Simulation summary

CsLiCdS2 in No. 119 / LAK / hole effective mass m_h* harmonically averaged over directions 0.987 mₑ
ScCo2Si2 in I4/mmm / SCAN / formation energy -0.78 eV per atom
Pb2SnS2Te in P-3m1 / DFT (r2SCAN) / formation energy -0.50 eV per atom
Nb3HfCN3 in No. 99 / MACE-MPA-0 (machine-learned potential) / Hill-averaged shear modulus G_H 105.8 GPa / E_Hill 284.5 GPa / single-crystal elastic constant C11 488.7 GPa / single-crystal elastic constant C12 304.9 GPa / single-crystal elastic constant C13 174.9 GPa / single-crystal elastic constant C33 470.5 GPa
Ba6S5 in No. 12 / DFT (PBEsol) / incompressibility 36 GPa
InGaSb2 in P-4m2, 3 + 3 superlattice / DFT (PBEsol) / average lattice thermal conductivity at room temperature 8.797 W/mK / phonon thermal conductivity κ_ph in the plane normal to c at room temperature 9.751 W/mK / lattice thermal conductivity parallel to c (300 K) 6.891 W/mK / directionally averaged lattice thermal conductivity at room temperature without isotope scattering 8.874 W/mK; vs experiment: Ga0.5In0.5Sb (alloy, F-43m): thermal conductivity = 0.053 W/(cm K), or 5.3 W/(m K) (polycrystal, 300 K)
K2Li2SeTe in No. 99 / TPSSh / calculated E_g 3.24 eV
Ba3NiO4 in No. 139 / evGW0@r2SCAN / calculated direct band gap 2.518 eV
Zr3Cu3SiGe2 in P-62m / DFT (r2SCAN) / ab-plane electron-phonon resistivity at room temperature 253.0 μΩ-cm / e-ph resistivity at room temperature (I ∥ c) 52.40 μΩ-cm / λ 0.630 / mean free path of electrons at room temperature 2.374 nm
ordered Mg0.5Zn0.5O in No. 12, 5 GPa / DFT (r2SCAN) / average lattice thermal conductivity at room temperature 12.57 W/mK / directionally averaged lattice thermal conductivity at room temperature without isotope scattering 12.84 W/mK
LaPdSn in No. 189, +3% [11-20] uniaxial strain / DFT (r2SCAN) / a-axis lattice constant 7.722 Å / unit cell dimension c 4.169 Å / mass density 8.277 g/cm³ / mean nearest-neighbour (NN) spacing 2.955 Å / shortest La nearest-neighbour distance 3.119 Å / maximum first-shell La–neighbour separation r_max 3.524 Å
LaFe2SbAs in No. 63 / PET-OMat-S (machine-learned potential) / Hill-averaged shear modulus G_H 48.72 GPa / E_Hill 124.9 GPa / polycrystalline Poisson's ratio ν (Hill average) 0.282 / isotropic aggregate V_P 4.522 km s⁻¹ / isotropic aggregate V_S 2.493 km s⁻¹ / Debye temperature (elastic) 310.2 K
HfNb3Ti2N6 in P3m1 / PET-OMAD-S (machine-learned potential) / single-crystal elastic constant C44 126.8 GPa / polycrystalline Poisson's ratio ν (Hill average) 0.273 / isotropic aggregate V_P 7.317 km s⁻¹ / isotropic aggregate V_S 4.088 km s⁻¹ / Debye temperature (elastic) 624.5 K
Sn3Si6C in Imm2, at 2 GPa / DFT (r2SCAN) / volume per atom 21.3 Å³ per atom
Mg4IrRhSn2 in No. 187 / PET-OMAD-S (machine-learned potential) / Hill-averaged shear modulus G_H 39.03 GPa / E_Hill 102.7 GPa / single-crystal elastic constant C11 175.5 GPa / single-crystal elastic constant C12 107.6 GPa / single-crystal elastic constant C13 39.69 GPa / single-crystal elastic constant C33 138.7 GPa
MgHg3S4 in P3m1 / hybrid DFT (HSE06) (remark: without LO-TO splitting) / highest optical phonon frequency at Γ 350 cm-1
CaMg3Se4 in No. 8 / DFT (r2SCAN) / a-axis lattice constant 15.77 Å / unit-cell edge length b 4.326 Å / unit cell dimension c 7.567 Å / mass density 3.137 g/cm³ / mean nearest-neighbour (NN) spacing 2.599 Å / β angle of the conventional unit cell 118.4 °
CuIn3N2S2 in No. 115 / HISS / calculated E_g 0.55 eV
Hf2Ge2SeS in No. 99 / DFT (r2SCAN) / Γ-point frequency of the computational cell's topmost phonon branch 273.8 cm-1 / ΔE_mix vs. P4/nmm HfGeSe and P4/nmm HfGeS 12.04 meV atom⁻¹
CsRbAl2S4 in No. 5, -2% [010] uniaxial strain / DFT (r2SCAN) / strain energy 0.779 meV atom⁻¹ / uniaxial normal stress (compression negative) -0.415 GPa
ZnGeO3 (zinc metagermanate) in No. 38 / DFT-LDA / ΔE (vs. R-3 phase) 145.3 meV atom⁻¹
Ba3Tl2O5Se in No. 123 / DFT (PBEsol) / lowest Γ-point phonon frequency excluding acoustic modes (imaginary reported as negative) -98.52 cm-1
BaCaGe2O6 in No. 225 / MACE-MPA-0 (machine-learned potential) / volume per atom 11.8 Å³ per atom
CaSc2ZrO6 in No. 148 / PBEsol+U / volume per atom 13.9 Å³ per atom